tetragonal Al5FeMn4 (P4/mmm) by r²SCAN => fractional change in magnetic moment per fractional change in volume 1.07, bulk modulus −V(∂P/∂V) 101 GPa
tetragonal PtNi2Fe5 (I4/mmm) by r²SCAN => fractional change in magnetic moment per fractional change in volume 0.49, bulk modulus −V(∂P/∂V) 189 GPa
MoPt12In3 (P4/mmm) by r²SCAN => fractional change in magnetic moment per fractional change in volume 1.57, bulk modulus −V(∂P/∂V) 230 GPa
tetragonal MgScLa4 (P4/mmm) by r²SCAN => fractional change in magnetic moment per fractional change in volume 2.13, bulk modulus −V(∂P/∂V) 27.3 GPa
Mn5Sn7 (I4mm) by r²SCAN => fractional change in magnetic moment per fractional change in volume 0.90, bulk modulus −V(∂P/∂V) 53.0 GPa
tetragonal SnMnAu2 (P4/mmm) by r²SCAN => fractional change in magnetic moment per fractional change in volume 0.24, bulk modulus −V(∂P/∂V) 100 GPa
trigonal AlMnMoC (P-3m1) by r²SCAN => fractional change in magnetic moment per fractional change in volume 0.95, bulk modulus −V(∂P/∂V) 168 GPa
monoclinic Rh2CaBa3O9 (C2/c) by r²SCAN => fractional change in magnetic moment per fractional change in volume 0.03, bulk modulus −V(∂P/∂V) 102 GPa
tetragonal Cu2Zr2Mg (P42/mnm) by r²SCAN => fractional change in magnetic moment per fractional change in volume 1.62, bulk modulus −V(∂P/∂V) 105 GPa
tetragonal In4SrBa3 (P4/mmm) by r²SCAN => fractional change in magnetic moment per fractional change in volume 2.62, bulk modulus −V(∂P/∂V) 23.8 GPa
rhombohedral VZr3Se6 (R-3) by r²SCAN => fractional change in magnetic moment per fractional change in volume 0.76, bulk modulus −V(∂P/∂V) 57.9 GPa
rhombohedral Mn4SrS8 (R-3m) by r²SCAN => fractional change in magnetic moment per fractional change in volume 0.41, bulk modulus −V(∂P/∂V) 37.2 GPa
monoclinic Ni5Fe (C2/m) by r²SCAN => fractional change in magnetic moment per fractional change in volume 0.62, bulk modulus −V(∂P/∂V) 211 GPa
hexagonal FeTaB (P-62m) by r²SCAN => fractional change in magnetic moment per fractional change in volume 3.36, bulk modulus −V(∂P/∂V) 262 GPa
Sc2Ni7 (P63/mmc) by r²SCAN => fractional change in magnetic moment per fractional change in volume 2.21, bulk modulus −V(∂P/∂V) 170 GPa
Pd2Pt3 (I4/mmm) by r²SCAN => fractional change in magnetic moment per fractional change in volume 7.71, bulk modulus −V(∂P/∂V) 227 GPa